First-principles data

PET-MAD-S 1.6 (machine-learned potential) predicts that Hf2 O16 Si4 Sn1 Zr1 [Immm, no. 71] (-3.6% (001) biaxial strain, out-of-plane dimension fixed) has an E<sub>strain</sub> of 52.37 meV/atom and a mean in-plane stress σ<sub>∥</sub> (positive = tensile) of -25.30 GPa.
PBE+U predicts that B2 Ni1 O6 Sn2 [P2<sub>1</sub>/c, no. 14] has a maximum local spin moment of 1.790 μB.
GGA-PBE predicts that MnPtNi2 [Pmmm] has a magnetization M of 1.25 μB/atom.
GGA-PBE predicts that mercury indium selenide (HgIn<sub>2</sub>Se<sub>4</sub>) [I-4, no. 82] has an a-axis length of 6.018 Å, a unit-cell edge length c of 11.81 Å, a crystallographic density D<sub>x</sub> of 5.795 g/cc, an average nearest-neighbor distance ⟨d<sub>NN</sub>⟩ of 2.653 Å, a min. In–1NN distance of 2.641 Å and a d<sub>max</sub> from In to its first coordination shell of 2.644 Å. In experiments on it, a = 5.764, c = 11.8 Å (defect chalcopyrite, 298 K) and the density is 6.3 g/cm³ (defect chalcopyrite).
GGA-PBEsol gives B1 Co1 Fe1 [Ima2, no. 46] (under biaxial strain of -0.8% in the (001) plane) a cell volume per atom of 8.5 Å³ per atom.
GGA-PBE predicts that N2 Sc1 Y1 [P4/mmm, no. 123] (+0.8% axial strain in the [110] direction) has a mean transverse normal strain of -0.165 %.
GGA-PBEsol predicts that half-Heusler TiPtSn (under biaxial strain of +1.5% in the (001) plane) (remark: without LO-TO splitting) has a highest Γ-point phonon frequency of 223 cm-1.
PW91 gives ordered K<sub>0.5</sub>Na<sub>0.5</sub>H<sub>2</sub>N [Pm, no. 6] (under 1.5 GPa) an electron effective mass of 0.42 m0.
PBE+SOC gives ordered ZnS<sub>0.5</sub>Se<sub>0.5</sub> [P3m1, no. 156] a lowest optical phonon frequency at Γ (imaginary shown as negative) of 60.78 cm-1.
GGA-PBE predicts that ordered Mg<sub>0.5</sub>Cd<sub>0.5</sub>PbO<sub>2</sub> [Pm, no. 6] (sheared by +3.6% between the [001] and [010] axes) has an average nearest-neighbor distance ⟨d<sub>NN</sub>⟩ of 2.104 Å, a min. O–1NN distance of 1.941 Å and a d<sub>max</sub> from O to its first coordination shell of 2.371 Å.
GGA-PBEsol predicts that Co5 Ir2 Ni1 [C2/m, no. 12] has a formation energy per atom of 0.04 eV atom⁻¹.
MACE-MPA-0 (machine-learned potential) gives MgCdZnTe3 [P3m1] a formation energy per atom of -0.43 eV atom⁻¹.